Computed values

PET-MAD-S 1.6 (machine-learned potential) gives the Ga_Pt defect in pyrite-type platinum diantimonide (1 out of 8) an energy of substitution of 1.97 eV.
DFT (PBEsol) gives the Ga_Pb defect in rhombohedral PbSnSTe (R3m) (1 out of 7) (remark: doubtful) an energy of substitution of 0.43 eV.
SCAN predicts that the Ge_P defect in orthorhombic NaSnP (Cmc2₁) (biaxially strained by +1% in the ordered crystal's own (101̄0) plane, 1 out of 8) (remark: doubtful: it includes the strain energy of another functional's geometry) has an energy of substitution of 1.35 eV.
PET-OMAD-S (machine-learned potential) predicts that the Sn_As defect (site 2 of 4) in orthorhombic GaAl₅As₆ (Pmm2) (1 out of 12) has an energy of substitution of 1.80 eV.
DFT (PBEsol) predicts that Mg substituting for Zn (site 2 of 3) in Cd2Zn3S5 (Cm) (1 in 9) has an energy of substitution of -1.25 eV.
DFT (PBEsol) gives the As_S defect in tetragonal lead(IV) sulfide (I4/mcm) (1 out of 16) (remark: doubtful) an energy of substitution of 0.81 eV.
vdW-DF-C09 predicts that the Bi_Se defect (site 2 of 6) in trigonal ordered Ta₀.₅Nb₀.₅S₀.₅Se₁.₅ (P3m1) (1 out of 18) (remark: doubtful: it includes the strain energy of another functional's geometry) has an energy of substitution of 1.72 eV.
DFT (PBE) gives the Ga_Si defect in hexagonal WSiC₂ (P6₃mc) (1 out of 8) (remark: doubtful: it includes the strain energy of another functional's geometry) an energy of substitution of 1.08 eV.